Task: estimate the HSE06 result for amorphous indium gallium zinc oxide (In:Ga:Zn = 1:2:1 in atomic ratio) with interstitial oxygen (mean across sites) (remark: a learned potential made the glass; not checked against measurements; it may sooner change its charge at some sites; a lower hop is often missed).
Answer: lowest single-hop barrier (charge -2, the spare oxide ion moves on) 0.90 eV

Q: What does PBEsol give for the band of the antisymmetric C-H stretch of CH3 bonded to Si (2 modes per cell) at the reacting site after the step SiH3CH3(g) → SiH3* + CH3* (at two bonded surface atoms (bare Si and bare Si)) on otherwise hydrogen-covered silicon (110) face (A_cell = 1.3 nm²) (remark: not checked against measurements; the product may have lower forms; rough, from few k-points)?
A: The absolute IR intensity A per cell (E ∥ surface, both directions summed) is 1.4 km/mol.

Task: estimate the HISS result for Pt on Si's site near the interface of pseudomorphic Si0.75Ge0.25 on Si(001) (1.9 Å into the Si from interface 1, at a site bonded to 4 Si, Fermi level at the VBM of Si0.75Ge0.25, against fcc Pt and Si) (remark: one site in one model; a hybrid's energy for a metal is a doubtful reference; not checked against measurements).
Answer: formation energy (q = +2) 0.64 eV, formation energy (q = +1) 0.45 eV, formation energy (q = 0) 0.57 eV, formation energy (q = -1) 1.33 eV and formation energy (q = -2) 2.53 eV

Task: estimate the r2SCAN-D4/SMD//B3LYP-D4 result for the aqueous cleavage of the In-P bond of In(OH)2(H2O)-PH2 (a cluster model of InP) by HBr (3 further explicit waters, etchant at 1 mol/L, its parts already together, a path on which the metal first binds the new group) (remark: this method missed its lab check; in ωB97M-V/SMD it lies below a neighboring minimum, so is no barrier from that side; includes the metal's uptake of water; the metal may hold too few waters).
Answer: Gibbs free energy change from the isolated reactants to transition state 3 (indium–phosphorus bond scission) at 25 °C -33.1 kJ mol⁻¹

Task: estimate the rev-vdW-DF2 result for an individual chromium atom on otherwise adsorbate-free W2N(001) with a tetragonal β-Mo2N-type lattice (remark: the same calculation in r2SCAN+rVV10 missed its lab check on barriers; the adatom is metastable, as it's lower once it enters or rearranges the surface; it may sink or react before it hops; the surface is metastable, as it has a lower form).
Answer: activation energy for adatom hopping along the easiest direction 0.638 eV

Task: estimate the r2SCAN result for La_Zr–V_O in ZrHfO4 (space group Pc) (O position, neighbour shell 1 Hf + 2 Zr averaging 2.11 Å, spin moment 0 μB at q = -1, 1 μB at q = -2) (remark: one charge is never the lowest (negative U); such values missed their lab check).
Answer: Franck–Condon energy E_FC in final charge state -1, from the ground-state geometry of initial charge state -2 0.78 eV, Huang–Rhys S of the final charge state -1 after a vertical transition at the geometry of charge state -2 20, effective vibrational quantum ħΩ at charge -1 along the generalized coordinate Q between charge states -1 and -2 30 meV and effective vibrational quantum ħΩ at charge -2 along the generalized coordinate Q between charge states -1 and -2 28 meV

Q: What does r2SCAN+rVV10//rev-vdW-DF2 give for SiHCl* → SiCl* + H* on the Si/Ti-terminated C54-TiSi2(131) surface (lattice parameters a < b < c) (remark: not checked against measurements)?
A: The reaction energy E_rxn, non-interacting separate adsorbates is 0.37 eV.

Task: estimate the r2SCAN with semicore states result for a Zn atom (bonded to 4 O at 1.90 to 1.98 Å) in amorphous In-Ga-Zn oxide (In:Ga:Zn = 2:1:3) (defect-free, quenched sample 7) (remark: such values missed their lab check; a learned potential made the glass).
Answer: electric quadrupole interaction constant C_Q(⁶⁷Zn) 10.8 MHz

Q: What does r2SCAN give for a Ga atom (bonded to 5 O; to 4 O without the defect; 2.39 Å from the defect) at an O vacancy holding two H (charge +2; as one H on metal and a hydroxyl; the missing O was bonded to 2 Ga and 1 Zn; nearest metals Ga at 1.8 Å, Ga at 1.9 Å, Zn at 2.6 Å, Ga at 2.9 Å and Ga at 3.7 Å) in non-crystalline In–Ga–Zn oxide with [In]:[Ga]:[Zn] = 1:4:1 (remark: not checked against measurements; a learned potential made the glass; without the cell's charged background, about 0.2 eV higher per unit of positive charge; with the core hole its sign may differ)?
A: The initial-state contribution to the Ga 1s binding energy shift from the average over Ga atoms in the defect-free film is 0.46 eV and the initial-state gallium 1s core-electron binding energy minus that of the same atom without the defect is 0.21 eV.

Q: What does PBEsol on HSE06 geometries give for B_Al–Sc_Al in AlN (charge +1, spin 1/2, about Cs symmetry, nucleus: Sc with 4 N at 2.03 to 2.12 Å, part of the defect, 3.01 Å from the atom with the most spin) (remark: transition-metal guests' couplings missed their lab check)?
A: The scandium-45 isotropic hyperfine constant is 1.65 MHz and the b(⁴⁵Sc) (where A_∥ = a + 2b) is 0.70 MHz.

Q: What does r2SCAN+rVV10 give for the ligand transfer F* + AlCl(CH3)2 → CH3* + AlFCl(CH3), which hands CH3 to a top In atom (originally bonded to 6 F; already with 2 CH3 in place of as many F) on InF3(01-12) (1.17 nm² cell) (remark: not checked against measurements)?
A: The adsorption energy of the reactant in the initial state, negative when bound is -2.64 eV.

Q: What does LAK on r2SCAN geometries give for an O atom (bonded to 1 In and 2 Ga; 2.93 Å from the defect) at an O vacancy with one H 3.4 Å away (charge +1; as H on metal; the missing O was bonded to 1 In and 3 Ga; the metals nearest to the vacant site are Ga at 1.8 Å, Ga at 2.0 Å, Ga at 2.2 Å, In at 2.7 Å and Ga at 3.3 Å) in non-crystalline In-Ga oxide of metal composition In:Ga = 1:2 (remark: such values missed their lab check; a learned potential made the glass)?
A: The ¹⁷O quadrupole coupling C_Q (eQV_zz/h) is 4.10 MHz.

Q: What does r2SCAN on r2SCAN+rVV10 geometries give for a C atom (bonded to 3 H and C; one of 8 alike) of intact adsorbed Ti(OiPr)4 on bare cubic TaN(100), distorted (coverage 0.65 per nm²) (remark: the thin slab distorts; the surface is metastable, as it has a lower form; the hole is probably overscreened in this small cell)?
A: The Bader charge on core-ionised C, counting the hole's positive charge is -1.10 e and the adsorbate Bader electron gain in the core-hole state (overstates charge transfer) is 0.53.

Q: What does PBEsol (partly with r2SCAN force constants) + T-matrix and Boltzmann transport give for Ti_i in BN (space group F-43m) (electrically neutral) (remark: the same calculation in r2SCAN missed its lab check; from a small supercell, whose images affect the defect strongly)?
A: The threshold defect concentration (10% decrease in lattice thermal conductivity κ_lat, 300 K) is 2.5e+18 cm^-3 and the threshold defect concentration (50% decrease in lattice thermal conductivity κ_lat, 300 K) is 3.6e+19 cm^-3.

Q: What does optB86b-vdW give for a parallel bilayer of CdI2-type ZnBr2 sliding from AbC AbC to AbC BcA stacking (atomic planes listed from the bottom, A/B/C for anions and a/b/c for cations) (remark: not checked against measurements)?
A: The unit-cell parameter frozen at the single-layer value is 3.734 Å.

Q: What does r2SCAN give for an ordered alloy with Te on 1 of 16 Ru sites in Ru (space group P63/mmc) (neutral Ru15Te cell of symmetry P-6m2, in tension along [0001], other stresses relaxed) (remark: run without spin, though a magnetic state lies lower at the highest stress)?
A: The true tensile stress at 1% strain is 4.72 GPa, the true tensile stress at 2.5% strain is 11.3 GPa, the true tensile stress at 5% strain is 20.8 GPa, the true tensile stress at 7.5% strain is 28.0 GPa, the true tensile stress at 8.8% strain is 30.5 GPa and the true tensile stress at 10% strain is 32.6 GPa.